Computed values

With r²SCAN, we obtain for tetragonal CoMnYC₂ (#119) a formation energy from the elements of -0.14 eV/atom.
With r²SCAN, we obtain for orthorhombic Al₅PtSc₆ (#65) a mean Bader charge on scandium atoms of 1.38 e, a mean Bader charge on platinum atoms of -2.42 e and a mean Bader charge on aluminum atoms of -1.17 e.
With r²SCAN, we obtain for In7IrVO8 (F-43m) a formation energy from the elements of -1.64 eV/atom.
Calculations on triclinic TaLaON₂ (#1) with r²SCAN yield an electron effective mass along an axis tilted 9 degrees from [01−1] of 0.45 m_e, an electron effective mass along an axis tilted 6 degrees from [011] of 0.50 m_e and an effective mass of electrons at an angle of 11° to the crystallographic a axis of 0.84 m_e.